First-principles data

Ta3Ni4 (100) (I4/mmm, #139) (7.8 Å slab) was studied in r2SCAN+rVV10, where its electronic DOS in a window of about ±0.2 eV centered on the Fermi energy equals 0.854 states/eV per atom.